Relaxed structures from a DFT study of C at the coincidence interface of Rh(111) with TiN(001)

They can include metastable forms and reference structures, such as a clean host or a free molecule. Learned potentials proposed many of the starting structures, and made any amorphous part.

A periodic cell (CN44Rh96Ti44), relaxed in r2SCAN with the first 38 atoms held:
185
Lattice="-2.6874 9.3093 0 -10.7495 0 0 0.4083 1.3822 21.9983" pbc="T T T"
N -6.881 10.196 18.382
Ti -6.222 1.343 18.542
N -8.317 1.757 18.542
N -1.761 2.547 18.546
Ti -3.831 2.932 18.534
N -5.904 3.469 18.491
Ti -7.936 3.831 18.547
N -10.029 4.297 18.529
N -3.457 5.067 18.523
Ti -5.543 5.539 18.524
N -7.606 6.022 18.494
N -11.761 6.814 18.474
N -5.158 7.612 18.507
Ti -7.256 8.15 18.543
N -9.307 8.539 18.509
Ti -4.852 9.744 18.547
Ti -10.439 2.173 18.62
Ti -1.404 4.754 18.635
Ti -9.648 6.369 18.592
Ti -3.11 7.27 18.577
Ti -11.348 8.917 18.623
N -2.752 9.334 18.558
Rh -2.211 2.111 20.636
Rh -3.568 4.478 20.612
Rh -7.611 6.613 20.608
Rh -4.902 6.829 20.635
Rh -8.946 8.991 20.632
Rh -7.676 2.021 20.659
Rh -6.253 4.283 20.658
Rh -3.489 9.085 20.696
Rh -4.891 2.052 20.825
Rh -9.053 4.38 20.77
Rh -6.227 9.084 20.819
Rh -2.175 6.724 20.885
Rh -10.283 2.064 21.022
Rh -0.878 4.394 21.004
Rh -10.323 6.718 20.964
Rh -11.631 9.037 21.001
Rh -6.685 4.536 0.894
Rh -8.043 6.859 0.935
Rh -9.4 9.189 0.948
Rh -8.046 2.219 0.953
Rh -5.341 2.232 0.954
Rh -2.683 2.236 1.016
Rh -9.361 4.555 1.035
Rh -4.014 4.585 0.954
Rh -5.337 6.906 0.97
Rh -6.686 9.222 0.981
Rh -4.016 9.206 1.046
Rh -10.697 2.228 1.145
Rh -1.3 4.549 1.146
Rh -10.695 6.898 1.11
Rh -2.656 6.873 1.096
Rh -12.037 9.223 1.134
Rh -5.359 3.779 3.126
Rh -6.694 6.095 3.139
Rh -6.686 1.457 3.163
Rh -4.025 1.452 3.16
Rh -1.328 1.452 3.22
Rh -8.012 3.778 3.177
Rh -2.688 3.78 3.207
Rh -9.348 6.102 3.222
Rh -4.031 6.105 3.187
Rh -8.036 8.428 3.163
Rh -5.368 8.432 3.175
Rh -2.659 8.432 3.232
Rh -9.341 1.461 3.265
Rh -10.69 3.783 3.263
Rh -12.049 6.108 3.255
Rh -10.695 8.444 3.251
Rh -2.674 0.673 5.348
Rh -10.715 0.685 5.386
Rh -5.364 0.676 5.381
Rh -9.355 3.011 5.446
Rh -6.703 2.995 5.411
Rh -4.03 3.005 5.35
Rh -1.313 3.003 5.369
Rh -10.694 5.339 5.44
Rh -8.037 5.323 5.425
Rh -5.375 5.328 5.352
Rh -2.658 5.328 5.36
Rh -4.008 7.65 5.352
Rh -12.049 7.679 5.419
Rh -9.365 7.658 5.407
Rh -6.716 7.665 5.367
Rh -8.026 0.679 5.459
Rh -2.664 2.229 7.494
Rh -1.32 4.544 7.533
Rh -4.009 4.566 7.485
Rh -5.36 6.896 7.498
Rh -2.669 6.876 7.518
Rh -6.682 9.231 7.535
Rh -4.009 9.201 7.503
Rh -10.732 2.236 7.55
Rh -5.346 2.235 7.575
Rh -6.695 4.541 7.596
Rh -10.771 6.874 7.628
Rh -8.001 6.854 7.631
Rh -12.1 9.238 7.604
Rh -8.01 2.247 7.736
Rh -9.356 4.535 7.697
Rh -9.368 9.287 7.668
C -9.402 7.702 8.856
Rh -1.315 1.438 9.732
Rh -3.965 1.454 9.703
Rh -5.29 3.776 9.729
Rh -2.664 3.756 9.707
Rh -4.026 6.093 9.685
Rh -5.329 8.415 9.68
Rh -9.45 1.449 9.789
Rh -10.805 3.755 9.758
Rh -1.438 6.048 9.79
Rh -6.602 6.052 9.803
Rh -2.709 8.411 9.75
Rh -6.641 1.472 10.106
Rh -8.068 3.774 10.106
Rh -9.448 6.092 10.134
Rh -7.91 8.376 10.083
Rh -10.837 8.478 10.088
Ti -1.742 2.623 11.986
Ti -3.432 5.078 11.964
Ti -5.111 7.575 12.02
Ti -4.133 0.851 12.114
Ti -8.373 1.747 12.123
Ti -5.874 3.417 12.108
Ti -7.603 5.957 12.123
Ti -11.81 6.837 12.09
Ti -2.745 9.444 12.086
N -6.272 1.321 12.207
N -7.973 3.848 12.222
Ti -10.091 4.237 12.164
N -9.683 6.355 12.231
N -7.244 8.087 12.187
Ti -9.332 8.533 12.248
N -11.391 8.922 12.212
N -10.431 2.178 12.331
N -3.808 2.996 12.316
N -1.384 4.692 12.347
N -5.509 5.518 12.302
N -3.087 7.225 12.315
N -4.788 9.777 12.296
Ti -6.272 1.335 14.306
N -8.344 1.737 14.288
Ti -10.431 2.165 14.349
N -1.742 2.579 14.325
Ti -3.796 3.002 14.296
N -5.894 3.427 14.276
Ti -7.975 3.854 14.323
N -10.058 4.275 14.304
Ti -1.391 4.716 14.32
N -3.449 5.115 14.321
Ti -5.515 5.539 14.299
N -7.607 5.966 14.273
Ti -9.695 6.372 14.313
N -11.765 6.815 14.289
Ti -3.094 7.238 14.302
N -5.16 7.654 14.275
Ti -7.227 8.072 14.299
N -9.322 8.506 14.285
Ti -11.415 8.923 14.329
N -2.721 9.352 14.296
Ti -4.779 9.765 14.297
N -6.87 10.196 14.256
N -6.268 1.326 16.422
Ti -8.347 1.735 16.422
N -3.818 3.003 16.441
Ti -5.899 3.448 16.392
N -7.975 3.859 16.439
Ti -10.051 4.275 16.442
N -5.527 5.543 16.439
Ti -7.611 5.999 16.4
N -9.683 6.399 16.441
Ti -11.763 6.816 16.443
Ti -5.159 7.634 16.41
N -7.239 8.087 16.421
Ti -9.321 8.525 16.379
Ti -2.721 9.352 16.439
N -4.794 9.765 16.445
Ti -6.867 10.186 16.363
N -10.417 2.157 16.489
Ti -1.741 2.58 16.453
N -1.376 4.689 16.485
Ti -3.443 5.105 16.453
N -3.086 7.228 16.464
N -11.399 8.938 16.46

A periodic cell (CN44Rh96Ti44), relaxed in r2SCAN with the first 38 atoms held:
185
Lattice="-2.6874 9.3093 0 -10.7495 0 0 0.4083 1.3822 21.9983" pbc="T T T"
N -6.881 10.196 18.382
Ti -6.222 1.343 18.542
N -8.317 1.757 18.542
N -1.761 2.547 18.546
Ti -3.831 2.932 18.534
N -5.904 3.469 18.491
Ti -7.936 3.831 18.547
N -10.029 4.297 18.529
N -3.457 5.067 18.523
Ti -5.543 5.539 18.524
N -7.606 6.022 18.494
N -11.761 6.814 18.474
N -5.158 7.612 18.507
Ti -7.256 8.15 18.543
N -9.307 8.539 18.509
Ti -4.852 9.744 18.547
Ti -10.439 2.173 18.62
Ti -1.404 4.754 18.635
Ti -9.648 6.369 18.592
Ti -3.11 7.27 18.577
Ti -11.348 8.917 18.623
N -2.752 9.334 18.558
Rh -2.211 2.111 20.636
Rh -3.568 4.478 20.612
Rh -7.611 6.613 20.608
Rh -4.902 6.829 20.635
Rh -8.946 8.991 20.632
Rh -7.676 2.021 20.659
Rh -6.253 4.283 20.658
Rh -3.489 9.085 20.696
Rh -4.891 2.052 20.825
Rh -9.053 4.38 20.77
Rh -6.227 9.084 20.819
Rh -2.175 6.724 20.885
Rh -10.283 2.064 21.022
Rh -0.878 4.394 21.004
Rh -10.323 6.718 20.964
Rh -11.631 9.037 21.001
Rh -6.673 4.55 0.899
Rh -8.03 6.874 0.942
Rh -8.032 2.234 0.954
Rh -5.328 2.246 0.954
Rh -2.673 2.249 1.024
Rh -9.349 4.57 1.038
Rh -4.002 4.599 0.957
Rh -5.326 6.92 0.97
Rh -9.385 9.203 0.956
Rh -6.672 9.235 0.984
Rh -10.681 2.24 1.148
Rh -1.288 4.56 1.148
Rh -10.681 6.911 1.109
Rh -2.644 6.887 1.1
Rh -12.021 9.236 1.132
Rh -4.006 9.217 1.05
Rh -5.341 3.797 3.132
Rh -6.679 6.116 3.146
Rh -6.668 1.474 3.175
Rh -4.01 1.472 3.168
Rh -1.31 1.469 3.224
Rh -7.994 3.8 3.185
Rh -2.67 3.798 3.214
Rh -9.33 6.128 3.231
Rh -4.013 6.124 3.187
Rh -8.021 8.45 3.177
Rh -5.353 8.454 3.178
Rh -2.635 8.45 3.234
Rh -9.321 1.48 3.266
Rh -10.671 3.803 3.267
Rh -12.028 6.126 3.258
Rh -10.671 8.46 3.257
Rh -3.993 7.68 5.346
Rh -10.683 0.703 5.384
Rh -5.347 0.702 5.406
Rh -2.66 0.694 5.354
Rh -9.326 3.038 5.449
Rh -6.678 3.024 5.421
Rh -4.011 3.029 5.367
Rh -1.288 3.026 5.37
Rh -10.666 5.374 5.439
Rh -8.006 5.357 5.434
Rh -5.355 5.355 5.356
Rh -2.642 5.356 5.359
Rh -12.018 7.699 5.422
Rh -6.693 7.686 5.378
Rh -7.988 0.706 5.467
Rh -9.334 7.694 5.465
Rh -10.699 2.275 7.548
Rh -2.63 2.264 7.504
Rh -3.981 4.604 7.506
Rh -1.292 4.587 7.498
Rh -5.335 6.929 7.503
Rh -2.642 6.901 7.507
Rh -3.975 9.229 7.492
Rh -6.682 9.251 7.548
Rh -5.33 2.255 7.587
Rh -6.671 4.576 7.606
Rh -10.671 6.94 7.645
Rh -12.037 9.251 7.59
Rh -7.977 2.268 7.713
Rh -9.329 4.608 7.687
Rh -8.009 6.909 7.678
Rh -9.334 9.235 7.765
Rh -1.273 1.449 9.697
Rh -3.922 1.488 9.716
Rh -5.274 3.825 9.746
Rh -2.676 3.798 9.734
Rh -12.072 6.184 9.707
Rh -4.006 6.152 9.701
Rh -5.302 8.467 9.693
Rh -2.665 8.457 9.729
Rh -9.41 1.473 9.768
Rh -10.719 3.787 9.757
Rh -6.616 6.118 9.777
Rh -7.912 8.429 10.009
Rh -10.766 8.511 10.002
Rh -6.605 1.459 10.072
Rh -8.008 3.792 10.071
Rh -9.365 6.168 10.083
C -1.34 4.647 10.952
Ti -1.778 2.466 12.016
Ti -3.602 5.077 12.026
Ti -5.14 7.606 12.024
Ti -4.178 0.836 12.089
Ti -8.371 1.704 12.118
Ti -5.912 3.387 12.114
Ti -7.586 5.969 12.129
Ti -11.842 6.959 12.121
Ti -2.758 9.428 12.059
N -6.282 1.308 12.196
N -7.974 3.834 12.211
Ti -9.958 4.199 12.172
N -9.689 6.353 12.195
N -7.266 8.074 12.176
Ti -9.324 8.503 12.164
N -11.398 8.916 12.189
N -10.437 2.161 12.336
N -3.829 2.975 12.328
N -1.387 4.69 12.304
N -5.54 5.518 12.307
N -3.102 7.221 12.308
N -4.808 9.759 12.309
Ti -6.276 1.311 14.311
N -8.347 1.724 14.286
Ti -10.432 2.151 14.343
N -1.748 2.566 14.313
Ti -3.81 2.987 14.297
N -5.906 3.414 14.28
Ti -7.976 3.84 14.341
N -10.054 4.264 14.293
Ti -1.387 4.699 14.33
N -3.462 5.109 14.302
Ti -5.532 5.535 14.324
N -7.615 5.961 14.274
Ti -9.701 6.371 14.285
N -11.771 6.814 14.271
Ti -3.103 7.234 14.308
N -5.173 7.65 14.278
Ti -7.247 8.077 14.304
N -9.328 8.498 14.266
Ti -11.408 8.92 14.343
N -2.727 9.343 14.301
Ti -4.795 9.751 14.321
N -6.884 10.182 14.256
N -6.272 1.318 16.422
Ti -8.35 1.727 16.419
Ti -1.743 2.57 16.444
N -3.82 2.998 16.441
Ti -5.904 3.444 16.393
N -7.977 3.854 16.444
Ti -10.051 4.274 16.428
Ti -3.448 5.099 16.438
N -5.533 5.54 16.445
Ti -7.618 5.998 16.396
N -9.688 6.395 16.432
Ti -11.766 6.812 16.426
Ti -5.162 7.631 16.409
N -7.245 8.084 16.423
Ti -9.325 8.515 16.383
Ti -2.723 9.348 16.441
Ti -6.875 10.183 16.367
N -10.421 2.152 16.487
N -1.379 4.686 16.461
N -3.09 7.224 16.461
N -11.401 8.932 16.463
N -4.798 9.761 16.451

A periodic cell (CN44Rh96Ti44), relaxed in r2SCAN with the first 38 atoms held:
185
Lattice="-2.6874 9.3093 0 -10.7495 0 0 0.4083 1.3822 21.9983" pbc="T T T"
N -6.881 10.196 18.382
Ti -6.222 1.343 18.542
N -8.317 1.757 18.542
N -1.761 2.547 18.546
Ti -3.831 2.932 18.534
N -5.904 3.469 18.491
Ti -7.936 3.831 18.547
N -10.029 4.297 18.529
N -3.457 5.067 18.523
Ti -5.543 5.539 18.524
N -7.606 6.022 18.494
N -11.761 6.814 18.474
N -5.158 7.612 18.507
Ti -7.256 8.15 18.543
N -9.307 8.539 18.509
Ti -4.852 9.744 18.547
Ti -10.439 2.173 18.62
Ti -1.404 4.754 18.635
Ti -9.648 6.369 18.592
Ti -3.11 7.27 18.577
Ti -11.348 8.917 18.623
N -2.752 9.334 18.558
Rh -2.211 2.111 20.636
Rh -3.568 4.478 20.612
Rh -7.611 6.613 20.608
Rh -4.902 6.829 20.635
Rh -8.946 8.991 20.632
Rh -7.676 2.021 20.659
Rh -6.253 4.283 20.658
Rh -3.489 9.085 20.696
Rh -4.891 2.052 20.825
Rh -9.053 4.38 20.77
Rh -6.227 9.084 20.819
Rh -2.175 6.724 20.885
Rh -10.283 2.064 21.022
Rh -0.878 4.394 21.004
Rh -10.323 6.718 20.964
Rh -11.631 9.037 21.001
Rh -6.692 4.54 0.895
Rh -8.05 6.863 0.936
Rh -9.406 9.19 0.949
Rh -8.053 2.223 0.952
Rh -5.348 2.234 0.954
Rh -2.691 2.24 1.016
Rh -9.37 4.559 1.038
Rh -4.02 4.589 0.954
Rh -5.344 6.908 0.97
Rh -6.692 9.224 0.984
Rh -4.023 9.207 1.048
Rh -10.704 2.232 1.149
Rh -1.309 4.554 1.145
Rh -10.7 6.899 1.113
Rh -2.662 6.877 1.096
Rh -12.042 9.225 1.137
Rh -5.37 3.783 3.126
Rh -6.707 6.102 3.139
Rh -6.697 1.456 3.16
Rh -4.036 1.453 3.162
Rh -1.343 1.454 3.219
Rh -8.024 3.789 3.176
Rh -2.696 3.784 3.207
Rh -9.358 6.112 3.233
Rh -4.041 6.112 3.184
Rh -8.047 8.431 3.171
Rh -5.38 8.435 3.18
Rh -2.668 8.436 3.235
Rh -9.357 1.468 3.263
Rh -10.7 3.791 3.265
Rh -12.057 6.114 3.259
Rh -10.7 8.439 3.257
Rh -4.042 3.01 5.348
Rh -5.388 5.341 5.348
Rh -10.728 0.696 5.39
Rh -8.03 0.687 5.417
Rh -5.386 0.684 5.392
Rh -2.692 0.673 5.353
Rh -9.379 3.017 5.447
Rh -6.709 3.008 5.393
Rh -1.331 3.014 5.367
Rh -10.713 5.349 5.446
Rh -8.049 5.333 5.434
Rh -2.676 5.333 5.357
Rh -12.053 7.671 5.425
Rh -6.734 7.664 5.371
Rh -4.019 7.657 5.355
Rh -9.385 7.662 5.478
Rh -2.686 2.236 7.492
Rh -4.032 4.575 7.486
Rh -1.348 4.563 7.53
Rh -5.374 6.905 7.492
Rh -2.676 6.873 7.522
Rh -6.725 9.223 7.545
Rh -4.027 9.21 7.507
Rh -5.35 2.248 7.557
Rh -10.775 2.257 7.554
Rh -6.703 4.566 7.604
Rh -12.141 9.204 7.588
Rh -8.037 2.327 7.651
Rh -9.379 4.59 7.715
Rh -10.733 6.875 7.688
Rh -8.051 6.88 7.685
Rh -9.345 9.186 7.703
C -8.09 0.743 8.832
Rh -1.362 1.447 9.718
Rh -3.986 1.461 9.697
Rh -10.826 3.78 9.747
Rh -5.315 3.784 9.728
Rh -2.688 3.776 9.71
Rh -4.043 6.095 9.69
Rh -5.362 8.43 9.676
Rh -6.647 6.087 9.769
Rh -1.424 6.08 9.763
Rh -2.773 8.398 9.788
Rh -9.52 1.505 9.988
Rh -6.636 1.427 10.118
Rh -8.058 3.832 10.121
Rh -9.469 6.131 10.108
Rh -10.844 8.424 10.083
Rh -7.923 8.365 10.056
Ti -1.735 2.631 12.009
Ti -3.436 5.079 11.956
Ti -5.102 7.569 12.019
Ti -4.13 0.834 12.086
Ti -5.865 3.423 12.124
Ti -10.069 4.263 12.107
Ti -7.594 5.956 12.125
Ti -2.739 9.423 12.072
N -6.259 1.324 12.214
Ti -8.345 1.75 12.222
N -7.965 3.846 12.228
N -9.673 6.363 12.214
Ti -11.815 6.814 12.157
N -7.244 8.076 12.173
Ti -9.326 8.506 12.197
N -11.374 8.893 12.216
N -10.417 2.171 12.292
N -3.801 2.995 12.315
N -1.38 4.697 12.343
N -5.506 5.515 12.304
N -3.079 7.215 12.313
N -4.781 9.771 12.29
Ti -6.251 1.318 14.312
N -8.339 1.732 14.298
Ti -10.426 2.166 14.341
N -1.736 2.577 14.312
Ti -3.79 2.997 14.293
N -5.887 3.424 14.281
Ti -7.975 3.863 14.324
N -10.05 4.273 14.294
Ti -1.381 4.706 14.32
N -3.445 5.111 14.324
Ti -5.511 5.538 14.304
N -7.601 5.965 14.271
Ti -9.683 6.368 14.316
N -11.76 6.808 14.293
Ti -3.095 7.237 14.313
N -5.158 7.652 14.272
Ti -7.224 8.074 14.294
N -9.314 8.5 14.277
Ti -11.407 8.911 14.331
N -2.714 9.349 14.294
Ti -4.777 9.763 14.29
N -6.863 10.19 14.25
N -6.263 1.323 16.424
Ti -8.343 1.733 16.41
Ti -1.736 2.577 16.447
N -3.815 3.001 16.441
Ti -5.894 3.447 16.392
N -7.972 3.859 16.439
Ti -10.049 4.274 16.444
N -5.524 5.542 16.441
Ti -7.61 5.999 16.398
N -9.68 6.397 16.442
Ti -11.759 6.814 16.436
Ti -5.155 7.634 16.409
N -7.237 8.086 16.418
Ti -9.317 8.521 16.386
Ti -2.72 9.352 16.44
N -4.791 9.763 16.442
Ti -6.865 10.184 16.364
N -10.416 2.157 16.481
N -1.372 4.686 16.484
Ti -3.441 5.102 16.453
N -3.085 7.227 16.464
N -11.395 8.934 16.459

A periodic cell (CN44Rh96Ti44), relaxed in r2SCAN with the first 38 atoms held:
185
Lattice="-2.6874 9.3093 0 -10.7495 0 0 0.4083 1.3822 21.9983" pbc="T T T"
N -6.881 10.196 18.382
Ti -6.222 1.343 18.542
N -8.317 1.757 18.542
N -1.761 2.547 18.546
Ti -3.831 2.932 18.534
N -5.904 3.469 18.491
Ti -7.936 3.831 18.547
N -10.029 4.297 18.529
N -3.457 5.067 18.523
Ti -5.543 5.539 18.524
N -7.606 6.022 18.494
N -11.761 6.814 18.474
N -5.158 7.612 18.507
Ti -7.256 8.15 18.543
N -9.307 8.539 18.509
Ti -4.852 9.744 18.547
Ti -10.439 2.173 18.62
Ti -1.404 4.754 18.635
Ti -9.648 6.369 18.592
Ti -3.11 7.27 18.577
Ti -11.348 8.917 18.623
N -2.752 9.334 18.558
Rh -2.211 2.111 20.636
Rh -3.568 4.478 20.612
Rh -7.611 6.613 20.608
Rh -4.902 6.829 20.635
Rh -8.946 8.991 20.632
Rh -7.676 2.021 20.659
Rh -6.253 4.283 20.658
Rh -3.489 9.085 20.696
Rh -4.891 2.052 20.825
Rh -9.053 4.38 20.77
Rh -6.227 9.084 20.819
Rh -2.175 6.724 20.885
Rh -10.283 2.064 21.022
Rh -0.878 4.394 21.004
Rh -10.323 6.718 20.964
Rh -11.631 9.037 21.001
Rh -6.691 4.557 0.896
Rh -8.05 6.881 0.94
Rh -8.05 2.241 0.951
Rh -5.347 2.25 0.953
Rh -2.693 2.256 1.016
Rh -9.367 4.577 1.04
Rh -4.02 4.606 0.953
Rh -5.342 6.924 0.972
Rh -9.404 9.208 0.953
Rh -6.692 9.24 0.983
Rh -10.7 2.249 1.147
Rh -1.306 4.567 1.147
Rh -10.7 6.915 1.114
Rh -2.662 6.893 1.098
Rh -12.04 9.241 1.136
Rh -4.022 9.226 1.052
Rh -5.37 3.808 3.125
Rh -6.707 6.125 3.143
Rh -6.699 1.483 3.17
Rh -4.037 1.482 3.161
Rh -1.337 1.479 3.221
Rh -8.023 3.81 3.183
Rh -2.696 3.81 3.207
Rh -9.36 6.138 3.236
Rh -4.041 6.135 3.19
Rh -8.051 8.456 3.173
Rh -5.382 8.46 3.177
Rh -2.665 8.46 3.237
Rh -9.352 1.49 3.262
Rh -10.699 3.815 3.269
Rh -12.057 6.137 3.261
Rh -10.702 8.468 3.262
Rh -2.699 0.714 5.342
Rh -4.049 3.039 5.346
Rh -4.029 7.693 5.349
Rh -10.719 0.727 5.389
Rh -8.014 0.728 5.449
Rh -5.384 0.714 5.395
Rh -6.715 3.042 5.411
Rh -1.325 3.045 5.37
Rh -9.365 3.053 5.449
Rh -8.05 5.368 5.437
Rh -5.39 5.37 5.359
Rh -2.674 5.364 5.361
Rh -12.054 7.712 5.426
Rh -6.738 7.696 5.369
Rh -10.712 5.383 5.457
Rh -9.385 7.701 5.475
Rh -10.742 2.289 7.542
Rh -2.683 2.277 7.485
Rh -4.027 4.609 7.491
Rh -5.378 6.949 7.51
Rh -2.688 6.927 7.489
Rh -6.732 9.267 7.529
Rh -4.037 9.253 7.481
Rh -5.38 2.274 7.569
Rh -6.716 4.593 7.6
Rh -1.344 4.619 7.55
Rh -12.058 9.277 7.574
Rh -8.02 2.285 7.71
Rh -9.375 4.619 7.708
Rh -8.065 6.926 7.654
Rh -10.743 6.953 7.694
Rh -9.385 9.247 7.767
Rh -3.994 1.517 9.705
Rh -1.345 1.511 9.707
Rh -5.322 3.828 9.732
Rh -2.691 3.803 9.694
Rh -4.112 6.142 9.714
Rh -5.389 8.506 9.684
Rh -2.726 8.56 9.671
Rh -9.458 1.511 9.776
Rh -10.828 3.81 9.751
Rh -6.702 6.149 9.765
Rh -1.428 6.146 9.784
Rh -7.999 8.446 9.963
Rh -10.813 8.531 10.045
Rh -6.661 1.481 10.066
Rh -8.068 3.818 10.084
Rh -9.469 6.155 10.067
C -2.878 7.075 10.947
Ti -1.732 2.615 11.987
Ti -3.464 4.94 12.044
Ti -5.265 7.562 12.013
Ti -4.129 0.848 12.083
Ti -8.351 1.732 12.112
Ti -5.894 3.395 12.102
Ti -10.061 4.214 12.111
Ti -7.612 5.916 12.128
Ti -2.752 9.518 12.075
N -6.271 1.31 12.191
N -7.97 3.827 12.213
N -9.657 6.347 12.208
Ti -11.622 6.749 12.212
N -7.243 8.064 12.189
Ti -9.296 8.526 12.168
N -11.373 8.883 12.181
N -10.424 2.163 12.322
N -3.806 2.966 12.321
N -5.514 5.489 12.319
N -3.052 7.198 12.282
N -4.781 9.758 12.286
N -1.37 4.668 12.358
Ti -6.269 1.314 14.308
N -8.337 1.72 14.278
N -1.736 2.56 14.327
Ti -3.801 2.972 14.323
N -5.894 3.408 14.279
Ti -7.973 3.83 14.331
N -10.042 4.258 14.304
Ti -1.371 4.676 14.331
N -3.441 5.091 14.308
Ti -5.518 5.522 14.303
N -7.601 5.948 14.277
Ti -9.664 6.357 14.343
N -11.74 6.792 14.297
Ti -3.078 7.22 14.311
N -5.157 7.639 14.266
Ti -7.23 8.073 14.305
N -9.31 8.495 14.27
Ti -11.4 8.916 14.302
N -2.711 9.339 14.277
Ti -4.772 9.748 14.291
N -6.867 10.179 14.251
Ti -10.416 2.148 14.359
N -6.265 1.317 16.421
Ti -8.343 1.723 16.418
N -3.815 2.993 16.446
Ti -5.897 3.439 16.394
N -7.972 3.85 16.44
Ti -10.048 4.263 16.447
Ti -3.439 5.093 16.442
N -5.522 5.536 16.44
Ti -7.611 5.993 16.398
Ti -11.751 6.811 16.422
N -3.083 7.221 16.444
Ti -5.157 7.628 16.401
N -7.236 8.08 16.425
Ti -9.316 8.52 16.384
N -11.394 8.93 16.448
Ti -2.72 9.343 16.43
N -4.791 9.755 16.44
Ti -6.863 10.176 16.364
N -10.414 2.148 16.49
Ti -1.736 2.567 16.451
N -1.371 4.679 16.487
N -9.677 6.391 16.452
